First-principles data

r2SCAN run on tetragonal NaRuSi (sodium ruthenium silicide) (#129) finished: ρ_calc = 4.34 g/cm³, cohesive energy of the solid = 4.35 eV atom⁻¹, DOS(EF) = 0.383 per eV per atom